First-principles data

crystal  system  method  remark  C_Q (e²qQ/h) of ¹⁷O [MHz]
non-crystalline InGaZnO4  O atom (bonded to 1 In and 2 Zn; 3.82 Å from the defect) at interstitial H (charge -1; as a hydroxyl; nearest metals Ga at 2.4 Å, Ga at 2.4 Å, Zn at 2.6 Å, Zn at 3.1 Å and Zn at 3.1 Å)  HSE06 on r2SCAN geometries  such values missed their lab check; a learned potential made the glass; metals trap two of the electrons, and in HSE06 such forms are almost never as stable as charge +1; includes a lasting rearrangement of the glass  3.22